L1₁-ordered PtCu, tin at the platinum position, sublattice concentration 1/16 / HSE / substitution energy -0.13 eV
rhombohedral RbCrC2O6 [R-3], boron at the carbon position, sublattice concentration 1/8 / r²SCAN / substitution energy -1.57 eV
Ca2SnO4 [Pbam], Ba substituting for Ca, 1 in 8 / HSE (remark: doubtful: it includes the strain energy of another functional's geometry) / substitution energy 1.60 eV
AlN (aluminum nitride), sodium at the aluminum position, sublattice concentration 1/24 / HSE (remark: doubtful: it includes the strain energy of another functional's geometry) / substitution energy 8.20 eV
Mg10Zn3Ga3 [P-62m], Sn substituting for Mg (next to 3 Ga, 2 Mg and 3 Zn), 1 in 20 / r2SCAN+rVV10 (remark: doubtful: it includes the strain energy of another functional's geometry) / substitution energy 0.45 eV
α-cesium tetraiodocadmate [P2_1/m], calcium at the cadmium position, sublattice concentration 1/4 / GGA-PBEsol / substitution energy -2.44 eV
monoclinic Mg3RhAg [C2/c], indium at the magnesium position (next to 2 Ag, 9 Mg and 3 Rh), sublattice concentration 1/18 / rev-vdW-DF2 (remark: doubtful: it includes the strain energy of another functional's geometry) / substitution energy -0.21 eV
rhombohedral SrTl2O2 [R-3m], mercury at the thallium position, sublattice concentration 1/14 / LDA (remark: doubtful: it includes the strain energy of another functional's geometry) / substitution energy 1.39 eV
Co2FeSi [Fm-3m], As substituting for Fe, 1 in 8 / MACE-MPA-0 (machine-learned potential) / substitution energy 1.04 eV
cubic TaRhCo4 [F-43m], hafnium at the tantalum position, sublattice concentration 1/4 / HSE (remark: doubtful: the cells may be in different spin or electronic states, so their differences needn't come from the stated change) / substitution energy -0.79 eV
rhombohedral Ti4MoC5 [R-3m], tungsten at the titanium position (site 1 of 2), sublattice concentration 1/16 / r2SCAN+SOC / substitution energy 1.51 eV
triclinic Sc2Te3 (scandium(III) telluride) [P-1], arsenic at the tellurium position (4-fold site), sublattice concentration 1/18 / vdW-DF3-opt1 (remark: doubtful: it includes the strain energy of another functional's geometry) / substitution energy 0.99 eV
cubic CuBC4N4 (copper(I) tetracyanoborate) [P-43m], fluorine at the nitrogen position, sublattice concentration 1/16 / SevenNet-0+D3(BJ) (machine-learned potential) / substitution energy 0.47 eV
monoclinic Zr3FeSi3 [C2/m], gallium at the silicon position (next to 3 Fe), sublattice concentration 1/18 / HSE (remark: doubtful: it includes the strain energy of another functional's geometry) / substitution energy 1.28 eV
triclinic In5Al2NP6 [P1], silicon at the phosphorus position (site 3 of 6), sublattice concentration 1/12 / PET-MAD-S 1.6 (machine-learned potential) / substitution energy 2.20 eV
AgInSe2 [R-3m], W substituting for In, 1 in 7 / r²SCAN / substitution energy 2.35 eV